DFT results

* Pt3Pb2Te2 (Pmmn): G₀W₀@r2SCAN inelastic lifetime τ of 2 eV electrons in the G0W0 approximation 7.9 fs, G0W0 electron inelastic mean free path at 2 eV 3.7 nm, G0W0 electron inelastic mean free path at 5 eV 1.26 nm, inelastic lifetime τ of 2 eV holes in the G0W0 approximation 7.9 fs, hole λ_inel (2 eV, G₀W₀) 1.4 nm
* NiGeO3 (R-3, no. 148), temperature: 300: r2SCAN+U r2SCAN+U BTE 4ph share of heat-carrying phonon scattering at T = 300 K 3.0 %, phonon mean free path at 50% cumulative lattice thermal conductivity at 300 K (BTE, r2SCAN+U) 73.4 nm
* Fe3Al8 (C2/c, no. 15): r2SCAN+DMFT at 600 K with a fixed double counting (remark: with mostly assumed scattering) κe(600 K) from paramagnetic DMFT 10.7 W/(m·K)
* Ag2CdSiTeSe3 (Cm), (001) surface: r²SCAN specific surface energy 0.24 J/m²
* Zn2SiTe4 (I-42m): r²SCAN κ_lat along the a axis at 300 K from the phonon Boltzmann equation in r2SCAN 4.71 W/(m·K), lattice thermal conductivity along the b axis at 300 K (BTE, r2SCAN) 4.71 W/(m·K), lattice thermal conductivity κL in the c direction at 300 K from the phonon BTE with the r2SCAN functional 6.95 W/(m·K), mean free path above which phonons carry half of the heat at 300 K (Boltzmann transport, r²SCAN) 113.3 nm, lattice contribution to the thermal conductivity at 300 K (directional average, single isotope per element, r2SCAN + BTE) 5.58 W/(m·K), fractional four-phonon contribution to the inverse lifetime of heat-carrying phonons at 300 K from Boltzmann transport theory at the r2SCAN level 9.4 %
* LaNi4Pt (131) surface (Cmmm, no. 65): r²SCAN electron work function 3.92 eV
* Ca3Bi2O (Cmcm), (021) surface: r2SCAN+rVV10 electron work function 3.94 eV
* Ti3Ni4P4 (Pm), (001) surface, no spin: r²SCAN specific surface energy 1.93 J/m²
* HfTi3N4 (Cmmm, no. 65): r2SCAN, for the best-conducting or the mean polarisation lowest plasmon energy ħω_p (highest-conductivity or averaged polarization) 2.82 eV
* TaNb3Te8 (P2/m, no. 10): r2SCAN, for the best-conducting or the mean polarisation (remark: above a zero of ε1 at 2.02 eV that is too damped to count) lowest plasmon energy ħω_p (highest-conductivity or averaged polarization) 19.48 eV
* pyrite-type PbO2 (Pa-3), (100) surface: r²SCAN specific surface energy 1.09 J/m²
* MgFeVMo3O14 (P1, no. 1), temperature: 300, grain: 50: r2SCAN+U (remark: without scattering by spins) maximum directional κL at 300 K from the r2SCAN+U phonon Boltzmann transport equation 1.36 W/(m·K), κl,avg (300 K, isotopically pure, BTE, r²SCAN+U) 1.04 W/(m·K), lattice thermal conductivity along the a axis at 300 K from the Boltzmann transport equation with r2SCAN+U 1.14 W/(m·K), κ_lat,b (300 K, BTE, r²SCAN+U) 0.81 W/(m·K), κL along c at 300 K (r2SCAN+U, phonon BTE) 1.17 W/(m·K)
* 2H-tin(IV) sulfide (P-3m1, no. 164): r2SCAN+rVV10 magnetic moment per atom 0.00 μB/atom
* CaGeN (P4/nmm, no. 129): r²SCAN mean free path above which phonons carry half of the heat at 300 K (Boltzmann transport, r²SCAN) 12.2 nm, fractional four-phonon contribution to the inverse lifetime of heat-carrying phonons at 300 K from Boltzmann transport theory at the r2SCAN level 13.4 %
* Y3Pd2 (R-3): r2SCAN+rVV10 volume 24.2 Å³/atom
* Co2SiO4 (Pnma): r²SCAN (remark: the magnetic order is undecided) magnetic moment per atom 0.00 μB/atom